Simulation summary

- ordered TiSi$_{0.5}$Ge$_{0.5}$ [C2/m, no. 12], (0 1 0) facet, 9.1 Å film: DFT (r2SCAN) surface formation energy 1.63 J m⁻²
- orthorhombic strontium stannate [Pnma, no. 62], (0 0 1) facet, 5.8 Å film: DFT-PBE nearest-neighbor distance averaged over all atoms 2.090 Å, film thickness t from the outermost nuclear positions 4.911 Å, shortest interatomic distance 1.957 Å
- K2Ba3Sr3 [R3m], (11-20) surface, 7.1 Å film: DFT-PBE calculated energy gap 0.00 eV
- SnSi$_2$ [P3m1, no. 156]: DFT-PBE calculated electronic gap between occupied and empty levels 0.031 eV
- zinc oxide, N on the O site, 1 in 18: DFT (LDA) (remark: doubtful: the moment doesn't fit the electron count, so bands are partly filled on this k-mesh) M$_{tot}$ per cell 0.850 Bohr magnetons, highest spin moment of any atom 0.230 Bohr magnetons
- ordered PbS$_{0.5}$Se$_{0.5}$ [Pmn2$_1$, no. 31], (1 0 0) facet, 4.3 Å film: HSEsol electron affinity χ 3.05 eV
- aluminum antimonide, neutral Sb-site vacancy, 32-atom cell, Sb-rich: DFT-PBEsol defect formation enthalpy ΔH$_f$ 3.63 eV
- vanadium disilicide, slab cut parallel to the (0001) plane, about 11 Å thick: DFT-PBEsol (remark: doubtful) a-axis length 4.526 Å, b lattice parameter 7.839 Å, nearest-neighbor distance averaged over all atoms 2.471 Å, distance between the outermost atomic planes 8.577 Å